DFT results

gallium zinc oxide (amorphous, 1 Ga per 5 Zn), O atom (bonded to 4 Zn; 3.88 Å from the defect) at interstitial H (charge -1; as a hydroxyl; nearest metals Zn at 2.4 Å, Ga at 2.4 Å, Zn at 2.5 Å, Zn at 2.7 Å and Zn at 2.7 Å) by HSE06 on r²SCAN geometries (remark: such values missed their lab check; a learned potential made the glass; metals trap two of the electrons, and in HSE06 such forms are almost never as stable as charge +1; includes a lasting rearrangement of the glass) → nuclear quadrupole coupling constant C_Q of ¹⁷O 1.62 MHz